Q: What does r2SCAN give for the sodium lithium molybdenum oxide NaLiMoO4 (I-4) (remark: doubtful)?
A: The hole conductivity effective mass (directional harmonic mean) is 6.778 m_e.